According to r2SCAN+rVV10, the (110) surface of Zn2SnSb2 (Cmcm) has a surface energy of 0.60 J m⁻².

At the r²SCAN level, the (013) surface of MnCo2B (Immm) shows a surface energy of 1.39 J m⁻².

According to r2SCAN+rVV10, the (100) surface of K3BiTe3 (P213) has a surface energy of 0.28 J m⁻².

According to r²SCAN, the (310) surface of MgAl2S4 (Fd-3m) has a surface energy of 0.60 J m⁻².

At the r²SCAN level, Pt₄PdMn₅(310) surface (C2/m) shows a surface energy of 1.91 J m⁻².

At the r²SCAN level, RuCo₃Y₂(112̄3) surface (R3̄m) shows a surface energy of 1.70 J m⁻².

According to r2SCAN+U, NiCuO₂(101̄) surface (C2/m) has a surface energy of 0.79 J m⁻².

At the r²SCAN level, Co₄Mn₂SiP(001) surface (P4/mmm) shows a surface energy of 2.23 J m⁻².

According to GGA-PBEsol, the (302̄) face of P₃N₅ (phosphorus(V) nitride) (P2₁/c) has a surface energy of 0.94 J m⁻².

According to r2SCAN+U, beta-manganese(IV) oxide(100) surface (P4₂/mnm) has a surface energy of 1.51 J m⁻².

At the r²SCAN level, FeCr₂P₃(001) surface (Pnma) shows a surface energy of 1.65 J m⁻².

At the r²SCAN level, OsSb₂O₆(100) surface (C2/c) shows a surface energy of 0.60 J m⁻².

According to r²SCAN, Ti₃AlYCa₃O₁₂(1̄11) surface (P1) has a surface energy of 1.38 J m⁻².

At the r²SCAN level, TiSi₇C₈(112̄0) surface (P3m1) shows a surface energy of 2.51 J m⁻².

According to r²SCAN, the (100) surface of K8Ag2MoS8 (P2/c) has a surface energy of 0.14 J m⁻².

At the r2SCAN+rVV10 level, Bi₂InCdBa(112) surface (I4̄m2) shows a surface energy of 0.31 J m⁻².

At the r2SCAN+rVV10 level, Ta₇Hf₇O₁₂H₁₀(001) surface (P4̄m2) shows a surface energy of 1.83 J m⁻².

According to r2SCAN+D4, the (0001) surface of Bi2As2Se3 (R-3m) has a surface energy of 0.17 J m⁻².

According to r²SCAN, MnV₃C₂(212̄) surface (Pc) has a surface energy of 2.73 J m⁻².

At the r²SCAN level, Os₂RuO₆(103) surface (P4₂/mnm) shows a surface energy of 1.65 J m⁻².

At the r²SCAN level, the (202̄3) face of RbAu (rubidium auride) (P6₃/mmc) (remark: perhaps lowered by a distortion) shows a surface energy of 0.07 J m⁻².

According to GGA-PBEsol, Mo₆V₃Mg₂N₁₂(112̄4) surface (P3̄1m) has a surface energy of 2.07 J m⁻².

According to r²SCAN, full-Heusler AlTiMn₂(110) surface has a surface energy of 1.84 J m⁻².

According to r²SCAN, ordered Mg₀.₅Zn₀.₅Te(010) surface (Pna2₁) has a surface energy of 0.30 J m⁻².